Simulation summary

r²SCAN predicts that the (111) facet of Al2 Au2 Ce1 [P4/nmm] has a work function Φ of 3.81 eV.
r²SCAN predicts that the (112) facet of Pt1 Si1 Ti1 [Pnma] has a work function Φ of 4.63 eV.
r²SCAN predicts that the (110) surface of Ir5ZnGa4 [P4/mmm] has a work function Φ of 5.05 eV.
r2SCAN+rVV10 gives the (110) facet of Gd3 Mg1 O1 [Pm3̄m] a work function Φ of 3.15 eV.
r²SCAN predicts that the (101̄0) facet of Mn7 Ti5 [P3̄m1] has a work function Φ of 4.16 eV.
r2SCAN+rVV10 predicts that the (11-26) surface of Ca2Pd3Ge [R-3m] has a work function Φ of 3.30 eV.
r²SCAN gives the (100) facet of Ag1 Al1 Sc4 Si4 [P4/m] a work function Φ of 4.02 eV.
r²SCAN gives the (001) facet of Ga2 Mo1 [Fddd] a work function Φ of 4.27 eV.
r²SCAN gives the (011) facet of B19 MoRh a work function Φ of 4.50 eV.
r2SCAN+rVV10 gives the (110) surface of cubic Laves phase LaAl2 [Fd-3m] a work function Φ of 3.72 eV.
r²SCAN gives the (101̄0) facet of K1 Pt5 [P6/mmm] a work function Φ of 3.23 eV.
r²SCAN gives the (11-3) surface of SrPd3Bi2 [C2/m] a work function Φ of 4.02 eV.